Calculations on monoclinic ordered Ge₀.₅Sn₀.₅S₀.₇₅Se₀.₂₅ (Pm) with GGA-PBEsol yield a formation energy of -0.36 eV per atom. With LAK, we obtain for tetragonal Zr₅Te₄ (I4/m) (remark: doubtful: it includes the strain energy of another functional's geometry) a formation energy of -0.82 eV per atom. Calculations on orthorhombic Pb₃Si₅ (Amm2) with r²SCAN (remark: doubtful: it includes the strain energy of another functional's geometry) yield a formation energy of 0.35 eV per atom. Calculations on orthorhombic HgPdO₂ (Pmna) with GGA-PBEsol (remark: doubtful: it includes the strain energy of another functional's geometry) yield a formation energy of -0.40 eV per atom. With PET-OMat-S (machine-learned potential), we obtain for cubic Ni₄N (P4̄3m) a formation energy of 0.17 eV per atom. Calculations on monoclinic AgMnSi₂O₆ (C2/c) with PBE+U yield a formation energy of -2.43 eV per atom. In the lab, LiFeO2 (cubic, Fm-3m) shows a formation enthalpy of -769 kJ/mol (298 K). Calculations on monoclinic LiFeO₂ (C2/m) with GGA-PBEsol yield a formation energy of -1.60 eV per atom. Calculations on monoclinic ordered Sn₀.₅Ge₀.₅Si₂N₄ (Pm) with GGA-PBEsol yield a formation energy of -0.74 eV per atom. In the lab, BeSO4 (I-4) shows a formation enthalpy of -1201 kJ/mol (298 K). Calculations on tetragonal BeSO₄ (I4̄) with MACE-MPA-0 (machine-learned potential) yield a formation energy of -2.01 eV per atom. With r2SCAN+rVV10, we obtain for hexagonal MoSeTe (P6̄m2) (remark: doubtful: it includes the strain energy of another functional's geometry) a formation energy of -0.49 eV per atom. Calculations on trigonal ordered In₀.₅Ga₀.₅S₀.₂₅Se₀.₇₅ (P3m1) with MACE-MPA-0+D3(BJ) (machine-learned potential) yield a formation energy of -0.55 eV per atom. Calculations on tetragonal ordered Hf₀.₄Ti₀.₆N (I4/mmm) with DFT-LDA yield a formation energy of -2.43 eV per atom. With GGA-PBEsol, we obtain for rhombohedral PbZnSeTe (R3m) a formation energy of -0.32 eV per atom. With PET-OMat-S (machine-learned potential), we obtain for W2Cr5N7 (P-6m2) a formation energy of -0.46 eV per atom. Calculations on TaTi3Si3Ge (Pm) with LAK (remark: doubtful: it includes the strain energy of another functional's geometry) yield a formation energy of -0.59 eV per atom. Calculations on rhombohedral ordered Ga₁.₅Al₀.₅O₃ (R32) with SevenNet-l3i5 (machine-learned potential) yield a formation energy of -2.11 eV per atom. Calculations on hexagonal Ta₂CrCN₂ (P6̄m2) with PET-OMat-S (machine-learned potential) yield a formation energy of -0.61 eV per atom. With GGA-PBE, we obtain for rhombohedral CuInCr₂Se₆ (R3) (remark: doubtful: it includes the strain energy of another functional's geometry) a formation energy of -0.34 eV per atom. Calculations on monoclinic Au₃Ag₃Sn₂ (Pm) with GGA-PBEsol yield a formation energy of 0.05 eV per atom. Calculations on C15 Au₂Na with PET-MAD-S 1.6 (machine-learned potential) yield a formation energy of -0.37 eV per atom. Calculations on trigonal ordered YIn₀.₅Ga₀.₅Se₃ (P3̄m1) with GGA-PBE yield a formation energy of -0.89 eV per atom. With DFT-LDA, we obtain for trigonal Ga₃PAs₂ (P3m1) a formation energy of -0.34 eV per atom. With GGA-PBE, we obtain for hexagonal VWS₂Se₂ (P6̄m2) (remark: doubtful: it includes the strain energy of another functional's geometry) a formation energy of -0.74 eV per atom. Calculations on monoclinic Pd₃Sn₂Sb₂ (Cm) with GGA-PBEsol yield a formation energy of -0.45 eV per atom. With PET-OMat-S (machine-learned potential), we obtain for cubic Mn₃AlC (Pm3̄m) a formation energy of -0.26 eV per atom. With r²SCAN, we obtain for rhombohedral SrSc₂TiO₆ (R32) a formation energy of -3.36 eV per atom. With PET-OMAD-S (machine-learned potential), we obtain for AlB5N6 (P-62m) (remark: doubtful: it includes the strain energy of another functional's geometry) a formation energy of -1.13 eV per atom. Calculations on cubic Ag₂KInF₆ (Fm3̄m) with GGA-PBEsol yield a formation energy of -1.70 eV per atom. Calculations on cubic MnCoS (P4̄3m) with revPBE (remark: doubtful: it includes the strain energy of another functional's geometry) yield a formation energy of 0.18 eV per atom. With GGA-PBEsol, we obtain for trigonal Ge₂SbGaTe₅ (P3m1) (remark: doubtful: it includes the strain energy of another functional's geometry) a formation energy of -0.13 eV per atom. Calculations on monoclinic Au₂InSb (P2₁/m) with r²SCAN (remark: doubtful: it includes the strain energy of another functional's geometry) yield a formation energy of -0.12 eV per atom. Calculations on tetragonal Co₂CuAl₂ (I4/mmm) with GGA-PBEsol yield a formation energy of -0.27 eV per atom.